Calculations on the gas-phase reaction Ga(iPr-amd)3 + H2O → Ga(OH)(iPr-amd)2 + HiPr-amd (iPr-amd: N,N'-diisopropylacetamidinato) with PBE0-D3(BJ) (remark: not checked against measurements; the barrier from the reactants' complex may be much higher) yield a Δ‡H (one step, 298 K, from separated reactants) of 26.4 kJ/mol and an entropic term ΔS‡ of the one-step barrier at 298 K and 1 bar, measured from separated reactants of -169 J/(mol K).
Calculations on the gas-phase oxidative addition Ir(C2H4)(acac) + H2O → IrH(C2H4)(acac)(OH) (acac: acetylacetonate) with PW6B95-D3(BJ)//ωB97X-D3(BJ) (remark: the same calculation in ωB97M-V missed its lab check on activation energies) yield a 298 K activation enthalpy for the singlet channel measured from the separated-reactant asymptote of -42.2 kJ/mol.
Calculations on the ScBr2 + SiH3Br abstraction channel of the gas-phase ScBr3 + SiH3 reaction with CCSD(T)//ωB97X-D3(BJ) (remark: the same calculation in ωB97M-V missed its lab check on activation energies; the saddle lies below the separated products; its basis overbinds saddles with such heavy atoms, so the barrier is probably too low) yield a ΔH‡ (298 K, doublet path, vs. separated reactants) of -20.4 kJ/mol.
With ωB97M-V//ωB97X-D3(BJ), we obtain for the gas-phase oxidative addition CuCp + Si2H6 → Cu(SiH3)2Cp (remark: this method missed its lab check on activation energies) a 298 K activation enthalpy for the singlet channel measured from the separated-reactant asymptote of -80.9 kJ/mol.
Calculations on the gas-phase ligand exchange TaBr5 + Si2H6 → TaHBr4 + SiH3SiH2Br with r2SCAN-D4//ωB97X-D3(BJ) (remark: not checked against measurements) yield a 298 K activation enthalpy for the singlet channel measured from the separated-reactant asymptote of 71.1 kJ/mol.
Calculations on the gas-phase protolysis Pt(CH3)2(cod) + HI → Pt(CH3)(cod)I + CH4 (cod: 1,5-cyclooctadiene) with PW6B95-D3(BJ)//ωB97X-D3(BJ) (remark: the same calculation in ωB97M-V missed its lab check on activation energies) yield a 298 K activation enthalpy for the singlet channel measured from the separated-reactant asymptote of 18.6 kJ/mol.
With r2SCAN-D4//PBE0-D3(BJ), we obtain for the gas-phase reaction GaH2(OtBu) → GaH2(OH) + Me2C=CH2 (remark: not checked against measurements) a single-step enthalpy barrier at 298 K of 222.3 kJ/mol.
With r2SCAN-D4//ωB97M-V, we obtain for the gas-phase reaction IrCl3 + H2 → IrHCl2 + HCl (remark: not checked against measurements; oxidative addition wasn't searched) a Δ‡H (one step, 298 K, from separated reactants) of 22.6 kJ/mol.
Calculations on the gas-phase protolysis TaCl5 + (CH3)2NNH2 → Ta(CH3N(CH3)NH)Cl4 + HCl with PBE0-D3(BJ)//ωB97X-D3(BJ) (remark: the same calculation in ωB97M-V missed its lab check on activation energies) yield a 298 K activation enthalpy for the singlet channel measured from the separated-reactant asymptote of -13.7 kJ/mol.
With PBE0-D3(BJ), we obtain for the gas-phase reaction Ga(OEt)3 → Ga(OH)(OEt)2 + C2H4 (remark: not checked against measurements) a single-step enthalpy barrier at 298 K of 252.0 kJ/mol and an entropy change from reactants to transition state at 298 K and 1 bar, one step of 16 J/(mol K).
With ωB97M-V//ωB97X-D3(BJ), we obtain for the gas-phase abstraction SiH2Cl2 + NH2 → SiHCl2 + NH3 (remark: this method missed its lab check on activation energies) a ΔH‡ (298 K, doublet path, vs. separated reactants) of 15.1 kJ/mol.
Calculations on RhCl(PF3) + CH3CH2I → Rh(C2H5)ClI(PF3) (gas phase, oxidative addition) with r2SCAN-D4//ωB97X-D3(BJ) (remark: the same calculation in ωB97M-V missed its lab check on activation energies; backside and radical paths weren't searched) yield an activation enthalpy at 298 K relative to the separated reactants on the triplet surface of -33.6 kJ/mol.
Calculations on the gas-phase reaction Mo(MeCp)(CO)(NO) + HOSiH2OSiH2OH → MoH(OSiH2OSiH2OH)(MeCp)(CO)(NO) (second reactant: a molecular model of a pair of neighbouring silanols; surface modeled: silica) with r2SCAN-D4//ωB97X-D3(BJ) (remark: not checked against measurements; a proton relay through the neighboring OH wasn't searched, and can be far lower) yield a 298 K activation enthalpy for the singlet channel measured from the separated-reactant asymptote of -66.3 kJ/mol.
With CCSD(T)//ωB97X-D3(BJ), we obtain for the gas-phase reaction HfCl4 + cyclo[OSiH2OSiH2] → Hf(OSiH2OSiH2Cl)Cl3 (second reactant: a molecular model of a siloxane ring of two Si; surface modeled: silica) (remark: not checked against measurements; its basis overbinds saddles with such heavy atoms, so the barrier is probably too low) a 298 K activation enthalpy for the singlet channel measured from the separated-reactant asymptote of -47.6 kJ/mol.
With RPBE//PBE0-D3(BJ), we obtain for the gas-phase reaction Sc(Me-amd)3 → Sc(CH3NC(CH3)NCH2)(Me-amd) + HMe-amd (HMe-amd: N,N'-dimethylacetamidine, Me-amd: N,N'-dimethylacetamidinate) (remark: the same calculation in ωB97M-V missed its lab check on main-group barriers; the saddle lies below the separated products; a bond opens before this saddle, over an unknown barrier) a single-step activation enthalpy at 298 K of 179.3 kJ/mol.
With ωB97M-V//PBE0-D3(BJ), we obtain for the gas-phase reaction Mo(NtBu)2(NMe2)2 + H2O → Mo(NtBu)2(NMe2)(OH) + HNMe2 (remark: not checked against measurements; the barrier from the reactants' complex may be much higher) a Δ‡H (one step, 298 K, from separated reactants) of 10.9 kJ/mol, an activation Gibbs energy ΔG‡ at 298 K and 1 bar for a single step, with separated reactants as the zero of energy of 62 kJ/mol, an activation Gibbs energy ΔG‡ at 500 K and 1 bar for a single step, with separated reactants as the zero of energy of 96 kJ/mol and an activation Gibbs energy ΔG‡ at 700 K and 1 bar for a single step, with separated reactants as the zero of energy of 130 kJ/mol.
With ωB97M-V//PBE0-D3(BJ), we obtain for the gas-phase reaction Al(N(CH3)2)(C2H5)2 → AlH(N(CH3)2)(C2H5) + C2H4 (remark: this method missed its lab check on main-group barriers) a single-step activation enthalpy at 298 K of 160.0 kJ/mol.
Calculations on the gas-phase reaction MoO2Br2 + SiF(OSiH3)3 → MoO(OSi(OSiH3)3)Br2F (second reactant: a molecular model of a fluoride; surface modeled: silica) with PBE0-D3(BJ)//ωB97X-D3(BJ) (remark: not checked against measurements; part of the path wasn't followed, so the barrier may be higher) yield a 298 K activation enthalpy for the singlet channel measured from the separated-reactant asymptote of 79.8 kJ/mol.
Calculations on the gas-phase reaction Hf(CH3O)3Cp + B(OH)(OSiH3)2 → Hf(OB(OSiH3)2)(CH3O)2Cp + CH3OH (second reactant: a molecular model of boron's hydroxyl; surface modeled: silica) with r2SCAN-D4//ωB97X-D3(BJ) (remark: not checked against measurements; the saddle lies below the separated products) yield a 298 K activation enthalpy for the singlet channel measured from the separated-reactant asymptote of -26.9 kJ/mol.
With ωB97M(2)//PBE0-D3(BJ), we obtain for the gas-phase reaction SiHMe(OEt)2 → Si(OEt)2 + CH4 (remark: the same calculation in ωB97M-V missed its lab check) a single-step enthalpy barrier at 298 K of 364.0 kJ/mol.
Calculations on the gas-phase reaction Hf(CH3)2Cp2 + cyclo[NHSiH2NHSiH2] → Hf(NHSiH2NHSiH2CH3)(CH3)Cp2 (second reactant: a molecular model of a silazane ring of two Si; surface modeled: silicon nitride) with PBE0-D3(BJ)//ωB97X-D3(BJ) (remark: not checked against measurements; a structure keeps a stray imaginary mode) yield a 298 K activation enthalpy for the singlet channel measured from the separated-reactant asymptote of 44.0 kJ/mol.
With PW6B95-D3(BJ)//ωB97X-D3(BJ), we obtain for the ligand-exchange pathway from ReF6 + Al(CH3)3 to Re(CH3)F5 + Al(CH3)2F in the gas phase (remark: not checked against measurements; strong spin-orbit coupling is left out) a ΔH‡ (298 K, doublet path, vs. separated reactants) of 9.9 kJ/mol.
Calculations on RhCl(CO) + H2 → RhH2Cl(CO) (gas phase, oxidative addition) with CCSD(T)//ωB97X-D3(BJ) (remark: the same calculation in ωB97M-V missed its lab check on activation energies; its basis overbinds saddles with such heavy atoms, so the barrier is probably too low) yield an activation enthalpy at 298 K relative to the separated reactants on the triplet surface of 110.5 kJ/mol.
Calculations on the gas-phase reaction Mo(MeCp)(CO)2(NO) + H2 → MoH(CO)2(NO) + MeCpH with CCSD(T)//PBE0-D3(BJ) (remark: not checked against measurements; the saddle lies below the separated products; oxidative addition wasn't searched) yield a Δ‡H (one step, 298 K, from separated reactants) of 245.5 kJ/mol.
With PBE0-D3(BJ)//ωB97X-D3(BJ), we obtain for the gas-phase protolysis RuCp2 + HCOOH → Ru(HCOO)Cp + CpH (remark: the same calculation in ωB97M-V missed its lab check on activation energies; the saddle lies below the separated products) a 298 K activation enthalpy for the singlet channel measured from the separated-reactant asymptote of 183.4 kJ/mol.
With PW6B95-D3(BJ)//ωB97X-D3(BJ) (ωB97X-V for some structures), we obtain for the ligand-exchange pathway from MoOCl4 + Zn(C2H5)2 to MoO(C2H5)Cl3 + Zn(C2H5)Cl in the gas phase (remark: not checked against measurements) a 298 K activation enthalpy for the singlet channel measured from the separated-reactant asymptote of -31.0 kJ/mol.
With r2SCAN-D4//ωB97X-D3(BJ), we obtain for the gas-phase oxidative addition Pt(acac)2 + NH3 → PtH(acac)2(NH2) (acac: acetylacetonate) (remark: the same calculation in ωB97M-V missed its lab check on activation energies) a 298 K activation enthalpy for the singlet channel measured from the separated-reactant asymptote of 145.5 kJ/mol.
Calculations on the protonolysis reaction IrF6(g) + HCOOH(g) → Ir(HCOO)F5(g) + HF(g) with r2SCAN-D4//ωB97X-D3(BJ) (remark: the same calculation in ωB97M-V missed its lab check on activation energies; strong spin-orbit coupling is left out) yield an enthalpy change from separated reactants to the quartet-path TS at 298 K of 173.4 kJ/mol.
Calculations on the gas-phase reaction Al(CH3)3 + Si(NH2)4 → Al(NHSi(NH2)3)(CH3)2 + CH4 (second reactant: a molecular model of an amino group; surface modeled: silicon nitride) with ωB97M-V//ωB97X-D3(BJ) (remark: not checked against measurements) yield a 298 K activation enthalpy for the singlet channel measured from the separated-reactant asymptote of 13.2 kJ/mol.
Calculations on the ligand-exchange pathway from SnCl4 + Al(C2H5)3 to Sn(C2H5)Cl3 + Al(C2H5)2Cl in the gas phase with ωB97M-V//ωB97X-D3(BJ) (remark: not checked against measurements) yield a 298 K activation enthalpy for the singlet channel measured from the separated-reactant asymptote of -14.0 kJ/mol.
Calculations on the gas-phase reaction SiMe3(NEt2) + H2O → SiMe3(OH) + HNEt2 with ωB97M-V//PBE0-D3(BJ) (remark: not checked against measurements; the barrier from the reactants' complex may be much higher) yield a Δ‡H (one step, 298 K, from separated reactants) of 82.9 kJ/mol, an activation Gibbs energy ΔG‡ at 298 K and 1 bar for a single step, with separated reactants as the zero of energy of 133 kJ/mol, an activation Gibbs energy ΔG‡ at 500 K and 1 bar for a single step, with separated reactants as the zero of energy of 166 kJ/mol and an activation Gibbs energy ΔG‡ at 700 K and 1 bar for a single step, with separated reactants as the zero of energy of 199 kJ/mol.
With PBE0-D3(BJ), we obtain for the gas-phase reaction Al(OiPr)3 + NH3 → Al(NH2)(OiPr)2 + iPrOH (remark: not checked against measurements; the saddle lies below the separated products; the reactants first form a complex; the barrier from the reactants' complex may be much higher) a Δ‡H (one step, 298 K, from separated reactants) of -43.0 kJ/mol and an entropic term ΔS‡ of the one-step barrier at 298 K and 1 bar, measured from separated reactants of -153 J/(mol K).